Simulation summary

acac* → CH3C(O)CHC(CH2)O* + H* on the Pt(111) surface, acac: acetylacetonate; harmonic transition-state theory on r²SCAN+rVV10//rev-vdW-DF2 (remark: the same calculation in rev-vdW-DF2 missed its lab check on barriers); log10 of the forward rate constant in s⁻¹ (200 °C) 7.8; log10 of the forward rate constant in s⁻¹ (300 °C) 8.8; log10 of the forward rate constant in s⁻¹ (400 °C) 9.5; log10 of the backward rate constant in s⁻¹ (300 °C, per site at unit coverages) 3.6
polar dissociation of an isolated GaF3 molecule to GaF2⁺ and F⁻ by electron impact; CCSD(T)//ωB97X-D3(BJ) (remark: not checked against measurements); thermochemical threshold energy at 0 K 11.14 eV
sapphire (Al2O3), Cl-vacancy pair (Cl_O–V_Al), charge -1, spin 1/2, about C1 symmetry, nucleus: Al with 6 O at 1.76 to 2.08 Å, 1.95 Å from the atom with the most spin; DD-PBE0 on HSE06 geometries; quadrupole coupling eQVzz/h of ²⁷Al -5.71 MHz; net spin on the atom (in its Voronoi cell) -0.006 electrons
solid Cu(C11H19O2)(C8H18Si2) (C11H19O2 has SMILES CC(C)CC(=O)C=C([O-])C(C)(C)C, C8H18Si2 has SMILES C[Si](C)(C)C#C[Si](C)(C)C), molecular crystal, space group P21/c, 4 formula units per primitive cell; r²SCAN-D4//rev-vdW-DF2 (remark: the same calculation in rev-vdW-DF2 missed its lab check on differences between like compounds; melting and decomposition are ignored; this method overstates metal-organics' vapor pressures, on average over tenfold; a very soft mode may overstate the entropy and pressure); log10 of the vapor pressure in Pa (25 °C) -1.3; log10 of the vapor pressure in Pa (75 °C) 1.9; log10 of the vapor pressure in Pa (125 °C) 4.2; log10 of the vapor pressure in Pa (175 °C) 6.0; sublimation temperature at a vapor pressure of 1 Torr 353 K
Al(N(CH3)2)2* + RhF6* → Al(N(CH3)2)2F* + RhF5* on the Al/Rh-terminated RhAl(110) surface; optB88-vdW//rev-vdW-DF2 (remark: the same calculation in rev-vdW-DF2 missed its lab check; the path may rise further; a lower minimum lies just before the saddle; only an estimate, as no saddle converged; further bonds break past the saddle; the top lies below the separated reactants or products); activation barrier from the separately adsorbed reactants -0.47 eV
slab model of the monoclinic ZrO2 (011) surface (P21/c, free-standing, 8 cation layers), with 3 NH3 taken up on each face per 38 Å² cell; r²SCAN+rVV10 (remark: not checked against measurements); change from the bulk in the spacing between cation layers 1 and 2 (counted from the surface, mean of both faces) -2.9 %; change from the bulk in the spacing between cation layers 2 and 3 (counted from the surface, mean of both faces) 0.6 %; change from the bulk in the spacing between cation layers 3 and 4 (counted from the surface, mean of both faces) 0.2 %; change from the bulk in the spacing between cation layers 4 and 5 (counted from the surface, mean of both faces) 0.5 %
Si(001)-(2×1)-H surface with the in-plane lattice strained +3.0% from its unstrained value, neutral Sn atom on Si's site, 2.51 nm² cell; r²SCAN+rVV10 (remark: this method missed its lab check); segregation energy from the ninth atomic layer to the sixth atomic layer (negative if favourable) -0.01 eV
amorphous indium gallium oxide with an atomic In:Ga ratio of 1:2, O atom (bonded to 2 In and 2 Ga; to 2 In and 1 Ga without the defect; 3.99 Å from the defect) at an O vacancy holding two H (charge +2; as one H on metal and a hydroxyl; the missing O was bonded to 1 In and 2 Ga; nearest metals Ga at 1.8 Å, In at 2.1 Å, Ga at 2.2 Å, In at 3.3 Å and Ga at 3.6 Å); r2SCAN meta-GGA (remark: such values missed their lab check; a learned potential made the glass; the structure isn't a minimum in HSE06); quadrupole coupling C_Q of ¹⁷O 3.15 MHz; field-gradient asymmetry η 0.43
Mo(110), with half a layer of O in threefold hollows (2×1), surface Mo atom (bonded to O and 10 Mo, and to O of the adsorbate; 1.1 Å below the adsorbate-free surface's top heavy atom) beside intact adsorbed EtCOOH, coverage 0.89 per nm²; PBEsol ΔSCF on r²SCAN+rVV10 geometries (remark: its lab check passed, but had no case like this); core-level Mo 3d5/2 binding energy (from the Fermi level, calibrated to one measured line) 228.15 eV; core-level Mo 3d5/2 binding-energy shift (relative to the substrate's own line) 0.26 eV
Ge-I, Sn substitutional (Sn_Ge), neutral; r²SCAN + T-matrix (remark: not checked against measurements); resonant phonon-scattering frequency 1.9 THz
atom of carbon in place of silicon at the coincidence boundary between (0001)-oriented titanium and the Si-terminated (111) face of CoSi2, one solute atom per 0.86 nm², matched at 7:12 surface cells, rotated by 10.9°, Ti strained by -2.2% and -2.2%; GGA-PBEsol (remark: not checked against measurements; an idealized interface, with no sites tried inside the Ti; the partner has distorted; the interface was relaxed in a higher electronic state; the solute relaxes over 1 Å off that site); segregation energy from a substitutional site in bulk CoSi2 (negative if bound) (most stable site) -2.21 eV
the transition state of the gas-phase oxidative addition Rh(C2H4)2(acac) + HCl → RhH(C2H4)2(acac)Cl, singlet path; acac: acetylacetonate; ωB97X-D3(BJ); magnitude of the imaginary frequency 670 cm-1; total Hirshfeld charge on the first reactant's atoms 0.20 e
alpha-quartz SiO2, Al-vacancy pair (Al_Si–V_O), charge 0, spin 1/2, about C1 symmetry, nucleus: O with 1 Si at 1.59 Å and 1 Al at 1.67 Å, 3.9 Å from the atom with the most spin; HSE06 hybrid DFT (remark: this charge is never the stable one); net p spin on the atom (in its PAW sphere) 0.015 electrons
cobalt at the [1-10] tilt Σ11 (113) symmetric coincidence-site-lattice grain boundary in FCC Cu, one solute atom per 0.85 nm²; RPBE (remark: only its sign in r2SCAN was checked against measurements); Rice-Wang change in the work of separation per solute atom (negative if embrittling) (solute at its most stable site on either fracture surface) -0.04 eV
antiparallel bilayer of CdI2-type PbCl2 on InSe sliding from AbbA BaC to AbbA CbA stacking, sites lettered from the bottom, anions in capitals, strained to a common lattice; DFT-LDA (remark: not checked against measurements; the LDA lacks long-range dispersion); interlayer binding energy (in AbbA BaC stacking) 8.25 meV/Å²
a-InGaZnO4 (cooling rate 270 K/ps), Zn atom (bonded to 5 O at 1.98 to 2.33 Å), defect-free, quenched sample 6; HSE06 on r²SCAN geometries (remark: such values missed their lab check; a learned potential made the glass); quadrupole coupling C_Q of ⁶⁷Zn 33.6 MHz
bilayer of α-In2Se3-type Ga2Se3 (fourfold side up) on α-In2Se3-type Ga2Se3 (fourfold side down) in AbBcA CaBbC stacking, sites lettered from the bottom, anions in capitals; optB86b-vdW (remark: not checked against measurements); interlayer shear mode of rigid layers 11.5 cm-1; interlayer breathing mode of rigid layers 23.2 cm-1
monoclinic HfO2 (P21/c), C on O's site next to Sn on Hf's site, charge +4, at a 3-fold site of O, C1 symmetry, local vibrational mode: the 3rd highest of 3, mostly of atoms other than the defect's C; r2SCAN meta-GGA; share of the mode's kinetic energy (on an O 1.30 Å from the defect's C, the higher in share of 2 such) 0.37; share of the mode's kinetic energy (on an O 1.30 Å from the defect's C, the lower in share of 2 such) 0.36; share of the mode's kinetic energy (on an O 1.27 Å from the defect's C) 0.26
a-Si3N4 with 4.3 NH2/nm² and 4.3 NH/nm², C atom (in C2F3O2; bonded to 3 F and C) of reacted CF3COOH (split into C2F3O2 (on Si) and H (on N)), coverage 0.86 per nm²; HSE06 ΔSCF on r²SCAN+rVV10 geometries (remark: its lab check passed, but had no case like this; one small patch, and a learned potential made the glass; the surface is metastable, as it has a lower form; other products may be lower; less sure, as electrons probably drifted into a level that the hole pulls down); core-level C 1s binding energy (from the vacuum level of the adsorbate-free surface, calibrated to one measured line) 297.48 eV
conversion of surface-bound Al(CH3)3Cl and Rh(CO)2 into surface-bound Al(CH3)2Cl and Rh(CH3)(CO)2 on Rh(111); rev-vdW-DF2 (remark: this method puts whole depositions too far uphill; a pose with a barely broken bond is lower); reaction energy (each species adsorbed separately) -1.16 eV
thermal ALD of Ru on Ru(0001) from Ru(MeCp)2, then O3, then H2, doses: 10 Pa for 2 s then 100 Pa for 10 s then 100 Pa for 10 s, with 5 s purges; a mean-field microkinetic model on optB88-vdW//rev-vdW-DF2 (worse than guessing on published processes) (remark: this model missed its lab check; the model has no sink for the precursor's carbon, so any that stays limits growth; no sign that the precursor is stable); highest temperature of the ALD window (scanned from 50 to 400 °C) 400 °C
Si(100)-(2×1) with two H per dimer, one on each dimer atom, H2 adsorbed, 1.18 nm² cell; r²SCAN+rVV10; shortest distance from the molecule's H to the surface's H 2.64 Å
interstitial H atom in the vicinity of the a-SiO2/a-InGaZnO4 interface, 5.7 Å into the amorphous SiO2 from interface 1, bonded to 1 O at charge +1, bonded to 1 Si at charge -1; HSE06 hybrid DFT (remark: one site in one model; one charge is only metastable; its depth differs with its charge; this method missed its lab check; includes rebonding); mass-weighted displacement ΔQ between the charge states (+1/0) 6.6 amu^½ Å
individual Mn atom on a free-standing 1H-WS2 monolayer in which O occupies one S site of the upper S plane; rev-vdW-DF2 on r²SCAN+rVV10 geometries (remark: not checked against measurements; assumes that the spin changes freely); barrier to pass through the sheet from where it lands (from above) 3.02 eV; barrier to pass through the sheet from where it lands (from below) 2.56 eV
[Zr(OH)4(H2O)2](aq) + C2H5NO2 ⇌ [Zr(C2H4NO2)(OH)3(H2O)](aq) + 2 H2O, ligand, in any protonation state: acetohydroxamate; LC-ωPBE-D3(BJ)/SMD//B3LYP-D4 with no outer waters (remark: not checked against measurements, and ωB97M-V/SMD's mean absolute error on binding constants is 8.1 log units); log10 of the equilibrium constant at 25 °C 10.1
W(C2H4)F5(ads) on W(110); rev-vdW-DF2 (remark: a bond is so stretched that an adsorbate may be little more than its pieces); net Bader charge on the adsorbate -1.92 e; work function change on adsorption (one adsorbate per 1.14 nm²) 0.48 eV; highest harmonic wavenumber of the adsorbate 2944 cm-1
organosilicate glass (SiCOH) in porous form (methyl:Si = 2:3, cell formula Si27C18O45H54), one CH4 molecule, at one cell's lowest site, centred 2.91 Å from the nearest atom of the undisturbed glass, closest contact H to H 2.51 Å; rev-vdW-DF2 on r²SCAN+rVV10 geometries (remark: not checked against measurements; the glass is a bond-switching model); solution energy (from the free gas, negative if bound) -0.24 eV
indium incorporated at one lattice site of the silicon plane that terminates the (112) surface of tetragonal WSi2; r²SCAN+rVV10 on rescaled rev-vdW-DF2 geometries (remark: the same calculation in rev-vdW-DF2 missed its lab check on pure metals); substitution energy (In taken from gaseous InH3 minus 3/2 H2, Si returned to solid Si) -2.21 eV; segregation energy (from the like site 4.4 Å deep, negative if this site is favored) -2.54 eV
Bi at the coincidence interface of Cu(111) with two sheets of graphene, one solute atom per 0.66 nm², matched at 12:13 surface cells, rotated by 16.1°, graphene strained by -1.5% and -1.5%; rev-vdW-DF2 (remark: not checked against measurements; an idealized interface, with no sites tried inside the graphene); segregation energy from a substitutional site in bulk Cu (negative if bound) (most stable site) -1.93 eV
CaZn5 (No. 191); GGA-PBEsol; lattice constant a 5.2796 Å; lattice constant c 4.1569 Å [expt.: a = 5.39, c = 4.22 Å (D2d)]
bare (111)-oriented iridium surface, surface Ir atom (bonded to H and 9 Ir; level with the adsorbate-free surface's top heavy atom; one of 4 alike) beside reacted H2 (split into 2 × H (on Ir)), coverage 0.98 per nm²; PBEsol ΔSCF on r²SCAN+rVV10 geometries (remark: other products may be lower); core-level Ir 4f7/2 binding energy (from the Fermi level, calibrated to one measured line) 60.33 eV; core-level Ir 4f7/2 binding-energy shift (relative to the substrate's own line) -0.48 eV
amorphous In-Ga-Zn-O (In:Ga:Zn = 3:1:2), O atom (bonded to 1 In, 1 Ga and 1 Zn at 1.84 to 2.32 Å), defect-free, quenched sample 4; HSE06 on r²SCAN geometries (remark: such values missed their lab check; a learned potential made the glass); quadrupole coupling C_Q of ¹⁷O -3.59 MHz